zinc-blende CdSe (F-43m), Bi substituting for Cd, 1 in 16 by DFT-HSE06 -> computed max. energy gap near EF 1.512 eV, computed occupied-unoccupied gap 0.000 eV; vs lab value: undoped CdSe (sphalerite, F-43m): band gap 1.7 eV (300 K, direct)
Ti₄FeRh (P4/mmm) by DFT (LDA) -> D(E) averaged from about 0.4 eV below to about 0.4 eV above EF 1.013 states/eV per atom
NiAu3As8 (R-3), neutral As vacancy (next to 1 As, 2 Au and 1 Ni), 24-atom cell by DFT-r2SCAN -> average outward relaxation of the first-neighbor shell around the defect -0.032 Å, largest displacement magnitude among host-lattice atoms 0.280 Å
MnGa₂S₃Te (P1), neutral gallium on the tellurium site, 35-atom simulation cell by DFT-PBEsol -> cell spin magnetic moment 24 Bohr magnetons, largest local magnetic moment (spin contribution) 4.097 Bohr magnetons